## CoCu intermetallic (R3̄m)
PBEsol results
longitudinal speed of sound in a polycrystal: 5.846 km/s
transverse speed of sound in a polycrystal: 3.076 km/s
elastic Debye temperature: 462.6 K

## Mg2ZnHgSSe3 (Pm)
PBEsol results
longitudinal speed of sound in a polycrystal: 3.993 km/s
transverse speed of sound in a polycrystal: 1.881 km/s
elastic Debye temperature: 215.7 K

## NaCl-type BaTe
r2SCAN results
longitudinal speed of sound in a polycrystal: 3.308 km/s
transverse speed of sound in a polycrystal: 1.898 km/s
elastic Debye temperature: 177.7 K

## Ti₂MoAu intermetallic (Fm3̄m)
EAM (force field) results
longitudinal speed of sound in a polycrystal: 4.604 km/s
transverse speed of sound in a polycrystal: 1.977 km/s
elastic Debye temperature: 255.8 K